DFT results

1. (2×2)-O_hcp/Ru(0001) at θ_O = 0.25, surface Ru atom (bonded to 9 Ru, and to O of the adsorbate; 1.1 Å below the adsorbate-free surface's top heavy atom; one of 2 alike) beside intact adsorbed Hf(OtBu)4, coverage 0.57 per nm²: PBEsol ΔSCF on r2SCAN+rVV10 geometries (remark: its lab check passed, but had no case like this; a bond of the surface opens) Ru 3d5/2 core-level binding energy (CLBE, Fermi-level reference, aligned to one measured peak) 279.70 eV, Ru 3d5/2 BE shift from the substrate signal -0.30 eV
2. F-terminated Si(100)-(2×1) (one F per dimer atom), Ru atom (in O2Ru; bonded to 2 O, and to 2 Si of the surface) of reacted RuO4 (split into O2Ru (on Si) and 2 × O (on Si)), coverage 0.85 per nm²: HSE06 ΔSCF on r2SCAN+rVV10 geometries (remark: its lab check passed, but had no case like this; its calibration, in a metal, may not carry over; other products may be lower; less sure, as electrons probably drifted into a level that the hole pulls down; less sure for a transition metal in a compound) Ru 3d5/2 core ionization energy (relative to the vacuum level of the surface with no adsorbate, calibrated using one experimental peak) 288.67 eV